crystal	space group	theory	result
SmAu₂Al₂	P4/nmm, no. 129	r2SCAN	DOS at the Fermi level (SOC included) 0.42 per eV per atom
Sr₂Rh₃AuBi₄	P4̄m2, no. 115	r2SCAN+rVV10	DOS at the Fermi level (SOC included) 0.61 per eV per atom
La₃Au₂Sn₄	C2/m, no. 12	r2SCAN	DOS at the Fermi level (SOC included) 0.59 per eV per atom
LaYIrGe₂	C2/m, no. 12	r2SCAN	DOS at the Fermi level (SOC included) 0.50 per eV per atom
Li₃Au₃In₂	R3m, no. 160	r2SCAN	DOS at the Fermi level (SOC included) 0.27 per eV per atom
FeNb₃Te₆	P6₃22, no. 182	r2SCAN+rVV10	DOS at the Fermi level (SOC included) 0.45 per eV per atom
HfTaRu₂	P4/mmm, no. 123	r2SCAN	DOS at the Fermi level (SOC included) 0.67 per eV per atom; atomisation energy per atom including spin-orbit effects 7.04 eV per atom
Nb₈Fe₂PdSb₄	I4̄2m, no. 121	r2SCAN	DOS at the Fermi level (SOC included) 0.39 per eV per atom
Sr₂Ag₂BiAs	P6̄m2, no. 187	r2SCAN+rVV10	DOS at the Fermi level (SOC included) 0.015 per eV per atom
Sr₂Au₅Ga₄	Fmmm, no. 69	r2SCAN	DOS at the Fermi level (SOC included) 0.38 per eV per atom
Y3TeO7	Cmcm	r2SCAN	DOS at the Fermi level (SOC included) 0.15 per eV per atom
La₆RuTe₅	C2/m, no. 12	r2SCAN+rVV10	DOS at the Fermi level (SOC included) 0.47 per eV per atom
CaYPt₄Si₄	P4mm, no. 99	r2SCAN	DOS at the Fermi level (SOC included) 0.41 per eV per atom; atomisation energy per atom including spin-orbit effects 5.61 eV per atom
Sr₂CaIn₂Sb₄	C2/m, no. 12	r2SCAN+rVV10	DOS at the Fermi level (SOC included) 0.09 per eV per atom
TiSbTe	Immm, no. 71	r2SCAN	DOS at the Fermi level (SOC included) 0.11 per eV per atom
MnNi₅Te	P4/mmm, no. 123	r2SCAN	DOS at the Fermi level (SOC included) 0.51 per eV per atom